DFT results

With r²SCAN+rVV10 with HSE06 band edges, we obtain for Pm-3m NbIr3(100) on Pnma Ca2Si(001) (remark: this method failed a lab check: a barrier's change between two metals on one substrate) an electron injection barrier of 0.70 eV and a hole injection barrier of -0.03 eV. Calculations on the junction between (001)-oriented PdSi and (111)-oriented Si with r2SCAN (remark: an idealized interface; this method failed its lab check) yield a Schottky barrier height for electrons of 0.53 eV and a φB,p of 0.25 eV. With r²SCAN+rVV10 with HSE06 band edges, we obtain for fcc Th(100) on a cubic Ge(100) substrate (remark: this method failed a lab check: a barrier's change between two metals on one substrate) an electron injection barrier of 0.69 eV and a hole injection barrier of -0.02 eV. Experiment gives PdCoO2 on Ga2O3 (β) a Schottky barrier for electrons of 1.8 eV (single crystal, (-201) face, approximate, polar interface). Calculations on a PdCoO2 contact to β-Ga2O3(001) with r²SCAN with HSE06 band edges (remark: this method failed its lab check) yield an electron injection barrier of 1.47 eV and a hole injection barrier of 2.71 eV. With r²SCAN+rVV10 with HSE06 band edges, we obtain for hexagonal NbB2(0001) on a rhombohedral LiRhO2(0001) substrate (remark: this method failed a lab check: a barrier's change between two metals on one substrate) an electron injection barrier of 0.68 eV and a hole injection barrier of 2.70 eV. With r²SCAN+rVV10 with HSE06 band edges, we obtain for rock-salt ThSe(100) on a monoclinic As2Te3(100) substrate (remark: this method failed a lab check: a barrier's change between two metals on one substrate) an electron injection barrier of -0.11 eV and a hole injection barrier of 0.77 eV. With r²SCAN with HSE06 band edges, we obtain for TiAl2 on CdZnTe2(001) (remark: this method failed its lab check) an electron injection barrier of 0.68 eV and a hole injection barrier of 0.80 eV. With r²SCAN with HSE06 band edges, we obtain for a Ni2Si contact to Si(001), with segregated Se (remark: this method failed its lab check) an electron injection barrier of 0.35 eV and a hole injection barrier of 0.77 eV. Calculations on Fm-3m Co2MnSi(111) on C2/m MnPS3(001) with r²SCAN+rVV10 with HSE06 band edges (remark: this method failed a lab check: a barrier's change between two metals on one substrate) yield an electron injection barrier of 1.30 eV and a hole injection barrier of 1.68 eV. Calculations on a-Al0.6Zr0.4O1.03N0.44/GaN with r²SCAN with hybrid band edges (remark: a learned potential made the glass; this method failed a lab check: barrier for electrons) yield a conduction-band offset ΔEc (insulator relative to the semiconductor) of 1.373 eV. With r²SCAN+rVV10 with HSE06 band edges, we obtain for Cmcm HfTe5(021) on R-3c InF3(01-12) (remark: this method failed a lab check: a barrier's change between two metals on one substrate) an electron injection barrier of 0.37 eV and a hole injection barrier of 6.07 eV. Calculations on Pm-3m LaSn3(100) on Cmc21 Ag2GeS3(100) with r²SCAN+rVV10 with HSE06 band edges (remark: this method failed a lab check: a barrier's change between two metals on one substrate) yield an electron injection barrier of 0.08 eV and a hole injection barrier of 1.54 eV. Calculations on Rh(111) on a spinel-type ZnAl2O4(001) substrate with r²SCAN+rVV10 with HSE06 band edges yield an electron injection barrier of 2.90 eV. With r²SCAN with HSE06 band edges, we obtain for a TiH2 contact to Ge(110) (remark: this method failed its lab check) an electron injection barrier of 0.47 eV and a hole injection barrier of 0.18 eV. Calculations on Al3Sc(111) on LaOBr(001) (matlockite structure) with r²SCAN+rVV10 with HSE06 band edges yield an electron injection barrier of 1.42 eV. Calculations on P-for-Si substitution at the Al/Si interface, Al(001) on Si(001) (areal density 1.69 × 10¹⁴ cm⁻²) with r2SCAN (remark: a lone dopant may differ; an idealized interface; this method failed its lab check) yield a Schottky barrier height for electrons of 0.52 eV and a φB,p of 0.26 eV. With r²SCAN with HSE06 band edges, we obtain for a ScCo contact to Si(110) (remark: this method failed its lab check) an electron injection barrier of 0.32 eV and a hole injection barrier of 0.80 eV. Calculations on HfC on Ge(001) with r²SCAN with HSE06 band edges (remark: this method failed its lab check) yield an electron injection barrier of 0.54 eV and a hole injection barrier of 0.11 eV. Calculations on Rh2Ge on InAs(110) with r²SCAN with HSE06 band edges (remark: this method failed a lab check: a barrier's change between two contacts on one III–V crystal; this method failed a lab check: a barrier's change between two nitrides or other such compounds on Si or Ge) yield an electron injection barrier of -0.34 eV and a hole injection barrier of 0.59 eV. Experiment gives Cu on CdS a Schottky barrier for electrons of 0.5 eV (300 K, n-type, highest reported value). With r²SCAN+rVV10 with HSE06 band edges, we obtain for Fm-3m Cu(110) on F-43m CdS(110) (remark: this method failed a lab check: a barrier's change between two metals on one substrate) an electron injection barrier of 0.29 eV and a hole injection barrier of 1.82 eV. Calculations on Ru on AlGaN2(10-10) with r²SCAN with HSE06 band edges (remark: this method failed its lab check) yield an electron injection barrier of 1.98 eV and a hole injection barrier of 2.20 eV. With r²SCAN+rVV10 with HSE06 band edges, we obtain for Cr(110) on HfSiO4(101) (zircon structure) an electron injection barrier of 2.99 eV. Calculations on VH2 on Ge(111) with r²SCAN with HSE06 band edges (remark: this method failed its lab check) yield an electron injection barrier of 0.72 eV and a hole injection barrier of -0.06 eV. Calculations on trigonal PtSe2(0001) on a tetragonal PbTiO3(100) substrate with r²SCAN+rVV10 with HSE06 band edges (remark: this method failed a lab check: a barrier's change between two metals on one substrate) yield an electron injection barrier of 1.79 eV and a hole injection barrier of 1.07 eV. With r2SCAN, we obtain for substitutional Zr on the Ti site at the C49-TiSi2(010)/Si0.5Ge0.5(001) interface (areal density 1.62 × 10¹⁴ cm⁻²) (remark: an idealized interface; this method failed its lab check) a Schottky barrier height for electrons of 0.37 eV and a φB,p of 0.22 eV. Calculations on a La2Ni3 contact to H-terminated diamond(001) with r²SCAN with HSE06 band edges (remark: this method failed its lab check) yield an electron injection barrier of 3.09 eV and a hole injection barrier of 2.21 eV. Calculations on Pt(111) on a scheelite-type CaWO4(112) substrate with r²SCAN+rVV10 with HSE06 band edges yield an electron injection barrier of 2.37 eV. With r²SCAN+rVV10 with HSE06 band edges, we obtain for P-62m Pd2Si(10-10) on P42/ncm AuI(001) (remark: this method failed a lab check: a barrier's change between two metals on one substrate) an electron injection barrier of 1.18 eV and a hole injection barrier of 0.92 eV. Calculations on Ir(001) on a ZrO2(111) (baddeleyite type) substrate with r²SCAN+rVV10 with HSE06 band edges yield an electron injection barrier of 1.86 eV. Calculations on 1L-α-In2Se3 (octahedral In down) in contact with Mo(110) with r²SCAN+rVV10 with HSE06 band edges (remark: the sheet didn't stay whole; this method failed a lab check: a barrier's change between two contacts, against spectra) yield an electron injection barrier of 0.168 eV and a hole injection barrier of 1.37 eV. With r²SCAN with hybrid band edges, we obtain for a-P0.7Sc0.3O2.2/InGaP2 (remark: a learned potential made the glass; this method failed its lab check) a conduction-band offset ΔEc (insulator relative to the semiconductor) of 3.715 eV and a valence-band offset ΔEv (hole barrier) of 3.619 eV. With r²SCAN with HSE06 band edges, we obtain for a Nb4N5 contact to c-BN(001) (remark: this method failed its lab check) an electron injection barrier of 2.85 eV and a hole injection barrier of 2.93 eV.